Calculations on an O atom (bonded to 1 In and 3 Zn; 3.11 Å from the defect) at an O vacancy holding one H (charge +1; as H on metal; the missing O was bonded to 1 In and 3 Zn; nearest metals Zn at 1.9 Å, Zn at 2.0 Å, In at 2.4 Å, Zn at 2.8 Å and Zn at 3.1 Å) in amorphous In-Zn-O with In:Zn = 1:5 with LAK on r2SCAN geometries (remark: such values missed their lab check; a learned potential made the glass; the sign means little, as η is near 1) yield an electric quadrupole coupling constant C_Q of the O-17 nucleus of -3.53 MHz.
With r2SCAN+rVV10, we obtain for HfO2 (Pca2₁) ((001) film, biaxial in-plane strain of +2%) (remark: not checked against measurements) an average clamped static dielectric constant of 23.2, a clamped out-of-plane dielectric constant of the film (static) of 23.1, an ε∞ (mean) of 4.72, a static k value along the long a-axis at fixed strain of 20.0, a constant-strain static dielectric constant, b-axis component of 26.5 and an ε33^S (static, polar axis c) of 23.1.
Calculations on the gas-phase dissociative electron attachment e⁻ + SiCl3(OSiMe3) → SiCl3⁻ + OSiMe3 with r2SCAN-D4//ωB97X-D3(BJ) (remark: not checked against measurements) yield a thermodynamic threshold (T = 0 K) of 2.85 eV.
With CCSD(T)//ωB97X-D3(BJ), we obtain for the gas-phase dissociative electron attachment e⁻ + SiF(OEt) → Si(OEt)⁻ + F (remark: not checked against measurements) a thermodynamic threshold (T = 0 K) of 6.07 eV.
With LAK on r2SCAN geometries, we obtain for an O atom (bonded to 1 In, 1 Ga and 2 Zn at 1.81 to 2.17 Å) in amorphous 4:1:1 indium-gallium-zinc oxide (melt-quench model no. 2, without defects) (remark: such values missed their lab check; a learned potential made the glass) an electric quadrupole coupling constant C_Q of the O-17 nucleus of 2.95 MHz.
Calculations on wurtzite GaN with Sr on 4.17% of the cation sites and Zr on 4.17% of the cation sites (stress-free, one quasi-random Ga44Sr2Zr2N48 cell, single domain) with LDA (remark: not checked against measurements) yield a stiffness matrix element C11 of 322 GPa, a stiffness matrix element C12 of 137 GPa, a stiffness matrix element C13 of 108 GPa, a stiffness matrix element C33 of 339 GPa and a stiffness matrix element C44 of 84 GPa.
Calculations on the gas-phase protolysis SiH3N(CH3)2 + CH3OH → SiH2(N(CH3)2)(OCH3) + H2 with transition-state theory with Eckart tunneling on CCSD(T)//ωB97X-D3(BJ) (remark: the same calculation in ωB97M-V missed its lab check on rates) yield a common logarithm of the high-pressure limiting rate coefficient in cm³ molecule⁻¹ s⁻¹ at 100 °C of -31.0, a common logarithm of the high-pressure limiting rate coefficient in cm³ molecule⁻¹ s⁻¹ at 200 °C of -27.7, a common logarithm of the high-pressure limiting rate coefficient in cm³ molecule⁻¹ s⁻¹ at 300 °C of -25.5 and a common logarithm of the high-pressure limiting rate coefficient in cm³ molecule⁻¹ s⁻¹ at 400 °C of -23.9.
With r2SCAN + T-matrix and Boltzmann transport, we obtain for a substitutional nickel impurity at the silicon site in 4H-SiC (P63mc, #186) (polytype 4H, Si h-site, defect charge -1, spin 2S = 3, no carrier-phonon scattering, N_def = 1×10²⁰ cm⁻³, orientational average) (remark: this method missed its lab check on dopants that give free carriers; leaves out scattering by the defect's spin or reorientation) a lattice thermal conductivity κL at room temperature in the mass-only approximation for defect scattering of 271 W/m·K.
Calculations on the reaction O-WF5* + Si2H6 → O-WHF4* + SiH2(SiH3)F (ligand swap with a co-reactant; following O-H* + WF6 → O-WF5* + HF; the grafted W is bonded to one O of the surface) on SiO2(101) surface (α-cristobalite) bearing 4.9 OH/nm² as single silanols (1.63 nm² surface cell) with r2SCAN+rVV10 yield a d(W–H) at the TS (bond formed) of 1.86 Å, a d(Si–F) at the TS (bond formed) of 1.96 Å, a d(H–Si) at the TS (bond cleaved) of 1.62 Å, a d(W–F) at the TS (bond cleaved) of 2.11 Å and a minimum possible magnitude of the imaginary frequency at the saddle point of 130 cm-1.
With HSE06 ΔSCF on r2SCAN geometries, we obtain for an O atom (neighbours Ga at 1.89 Å (which has 4 O), Zn at 1.91 Å (5 O), In at 2.11 Å (5 O), In at 2.29 Å (5 O)) in amorphous 3:1:1 indium-gallium-zinc oxide (melt-quench model no. 4, without defects) (remark: not checked against measurements; a learned potential made the glass) an O 1s core-level shift (CLS) from the mean O binding energy in the pristine film of 0.56 eV.
With rev-vdW-DF2//r2SCAN+rVV10, we obtain for the reaction SiH3(NiPr2) → SiH3* + NiPr2* (SiH3(NiPr2) = (diisopropylamino)silane) at a full inhibitor layer of aniline (bound by aniline → C6H6N* + ½ H2; 2.6 per nm²) on bare Mo(110) (1.54 nm² cell) (remark: not checked against measurements; from a constrained structure, not a true saddle; the inhibitors move aside, over an unknown barrier) a transition-state energy relative to the separated reactants of 4.22 eV, an Ea from the adsorbed state of 4.75 eV and a ΔETS, inhibited minus uninhibited surface, each at its best site of 6.59 eV.
Calculations on the gas-phase fragmentation pathway [AlCl]⁻ → [Cl]⁻ + Al with ωB97M-V//ωB97X-D3(BJ) (remark: not checked against measurements; more diffuse functions might bind the anion more) yield a dissociation energy D_0 of 1.73 eV.
With PBE0-D3(BJ)//ωB97X-D3(BJ), we obtain for the dissociative attachment process e + SiHF2Cl → F + SiHFCl⁻ in the gas phase (remark: not checked against measurements) a thermodynamic threshold (T = 0 K) of 4.60 eV.
With HSE06, we obtain for a vacancy of N beside a vacancy of N in free-standing monolayer h-BN (remark: depends on the cell's size; not checked against measurements) a pair binding energy for neutral pair from neutral constituents (energy cost of separating the pair) of 3.64 eV.
With RPBE ΔSCF on r2SCAN+rVV10 geometries, we obtain for a surface Ti atom (bonded to 4 Si, and to O of the adsorbate; 0.2 Å above the adsorbate-free surface's top heavy atom) beside reacted O3 (split into 3 × O (on Si and Ti)) on clean C54-TiSi2(001) (adsorbate coverage of 0.64 per nm²) (remark: its lab check passed, but had no case like this; the thin slab distorts; the surface is metastable, as it has a lower form; other products may be lower) a Ti 2p3/2 chemical shift referenced to the substrate's own Ti 2p3/2 line of 1.06 eV.
With HSE06-D3(BJ)//r2SCAN+rVV10, we obtain for the reaction B2H6(g) → BH3* + BH3(g) (dissociative adsorption) at the two atoms of one dimer (bare Ge and bare Ge) on otherwise H-terminated Si(001)-(2×1) (2.36 nm² surface cell) (remark: not checked against measurements) an adsorption energy before reaction (negative if bound) of -0.42 eV and a reaction energy ΔE, separated reactants → separated products of 0.53 eV.